1. a Si vacancy with added 4 H near the interface of HfO2 on Si(001), 3.1 Å into the Si from interface 1, the upper (001) face of Si against HfO2: hybrid DFT (HSE06) (remark: one site in one model; not checked against measurements) binding energy (positive if bound) relative to 4 separate atoms of interstitial H 7.9 Å into the Si (Fermi level at the CBM of Si) 7.62 eV